According to r²SCAN+U, Mn2SiO5 (space group Pnnm) has an average Mn Bader charge of 1.89 e, an average Si Bader charge of 3.32 e and an average O Bader charge of -1.42 e.
At the DFT-r2SCAN level, Pb2MgO5 (space group Cmcm) shows an average Pb Bader charge of 2.14 e, an average Mg Bader charge of 1.77 e and an average O Bader charge of -1.21 e.
At the r²SCAN+rVV10 level, CsHoCoSe3 (space group Cmcm) shows an average Cs Bader charge of 0.81 e, an average Ho Bader charge of 1.87 e, an average Co Bader charge of 0.71 e and an average Se Bader charge of -1.13 e.
At the DFT-r2SCAN level, Zn5RhLa2 (space group Cmcm) shows an average La Bader charge of 1.44 e, an average Rh Bader charge of -1.29 e and an average Zn Bader charge of -0.32 e.
According to r²SCAN+rVV10, Sn2CaO3 (space group Pnma) has an average Ca Bader charge of 1.58 e, an average Sn Bader charge of 1.29 e and an average O Bader charge of -1.38 e.
At the DFT-r2SCAN level, Ir3YbB2 (space group P6/mmm) shows an average Yb Bader charge of 1.48 e, an average Ir Bader charge of -0.55 e and an average B Bader charge of 0.09 e.
At the r²SCAN+rVV10 level, Ra3In2Bi4 (space group C2/m) shows an average Ra Bader charge of 1.31 e, an average In Bader charge of 0.20 e and an average Bi Bader charge of -1.08 e.
At the DFT-r2SCAN level, Ag2Ca3Ge (space group P-3m1) shows an average Ca Bader charge of 1.35 e, an average Ag Bader charge of -1.12 e and an average Ge Bader charge of -1.79 e.